First-principles data

[DFT-PBEsol] intermetallic Sc₅IrZn₄ (P4/mmm), (110) surface plane, 9.3 Å thick film: electronic DOS in a window of about ±0.2 eV centered on the Fermi energy = 0.927 states/eV per atom